Simulation summary

TaSi2C3 (space group #119) by DFT (PBEsol) → formation energy from the elements 0.08 eV per atom
SrCaPb2O6 (space group #123) by DFT (PBE) (remark: doubtful: it includes the strain energy of another functional's geometry) → formation energy from the elements -1.51 eV per atom
In3Ga2ScN6 (space group #156) by PET-OMAD-S (machine-learned potential) → formation energy from the elements -0.44 eV per atom
WMoO4 (space group #187) by optB88-vdW → formation energy from the elements -2.18 eV per atom
Li4Co3NiO8 (space group #166) by DFT (PBEsol) → formation energy from the elements -1.53 eV per atom
Ni4GeSi3 (space group #6) by DFT (PBE) (remark: doubtful: it includes the strain energy of another functional's geometry) → formation energy from the elements -0.41 eV per atom
Ca2NiO3F (space group #129) by PBE+U → formation energy from the elements -2.63 eV per atom
Ru4CoPtNi2 (space group P4/mmm) by MACE-MPA-0 (machine-learned potential) → formation energy from the elements 0.15 eV per atom
Hf3TiNb2N6 (space group #164) by PET-OMat-S (machine-learned potential) → formation energy from the elements -1.53 eV per atom
Fe3CoPt3 (space group #8) by PET-OMat-S (machine-learned potential) → formation energy from the elements -0.13 eV per atom
AgNaCl2 (space group #166) by DFT (PBEsol) → formation energy from the elements -1.13 eV per atom
NbWO4 (space group Cmmm) by LAK (remark: doubtful: it includes the strain energy of another functional's geometry) → formation energy from the elements -2.42 eV per atom
Nb2Se3Te (space group #187), ordered P3m1 structure with 15% unlike-atom pairs by PBE+D3(BJ) → formation energy from the elements -0.76 eV per atom
Hf3C2 (space group #194) by r²SCAN+SOC (remark: doubtful: it includes the strain energy of another functional's geometry) → formation energy from the elements -0.87 eV per atom
RbInZr2O6 (space group #121) by revPBE → formation energy from the elements -2.46 eV per atom
ScBi2FeO6 (space group #146) by r2SCAN meta-GGA (remark: not the ground state; doubtful: it includes the strain energy of another functional's geometry) → formation energy from the elements -1.99 eV per atom
NbMoCo6 (space group #187) by r2SCAN meta-GGA (remark: doubtful: it includes the strain energy of another functional's geometry) → formation energy from the elements 0.02 eV per atom
TiBiRu2O6 (space group #146) by revPBE (remark: doubtful: it includes the strain energy of another functional's geometry) → formation energy from the elements -1.17 eV per atom
Y2GeSiO7 (space group #6) by DFT (PBEsol) (remark: doubtful: it includes the strain energy of another functional's geometry) → formation energy from the elements -2.97 eV per atom
VTaSi4 (space group #12) by AM05 (remark: doubtful: it includes the strain energy of another functional's geometry) → formation energy from the elements -0.55 eV per atom
Fe5Hg3Ge2 (space group #63) by DFT (PBE) → formation energy from the elements 0.15 eV per atom
GeSb2Te4 (space group #119) by DFT (PBE) → formation energy from the elements -0.01 eV per atom; vs lab value: GeSb2Te4 (phase not stated): formation enthalpy -0.136 eV/atom
Cs2SnGeI6 (space group #83) by DFT (PBEsol) → formation energy from the elements -1.07 eV per atom
Ti2HfMoSi4 (space group #25) by DFT (PBE) → formation energy from the elements -0.39 eV per atom
monoclinic BaBiO3 (space group #12) by vdW-DF2 → formation energy from the elements -2.09 eV per atom
CeZn5 (space group P6/mmm) by DFT (PBEsol) → formation energy from the elements -0.24 eV per atom
ScAlB2N4 (space group #1), ordered P1 structure with 67% unlike-atom pairs by DFT (PBEsol) (remark: doubtful: the cells may differ in a second way, such as a distortion that only some of them made, so their differences needn't come from the stated change) → formation energy from the elements -1.32 eV per atom
MgHg3S4 (space group #38) by PBE+D3(BJ) → formation energy from the elements -0.56 eV per atom
Hg7SeSTe5 (space group #8) by DFT-LDA → formation energy from the elements -0.15 eV per atom
GaAlN2 (space group #8), ordered Cm structure with 56% unlike-atom pairs by DFT (PBEsol) → formation energy from the elements -1.07 eV per atom
Nb4Ge3C (space group #215) by DFT (PBEsol) → formation energy from the elements 0.61 eV per atom
Sn3GeTe8 (space group #10) by PBE+D3 → formation energy from the elements -0.11 eV per atom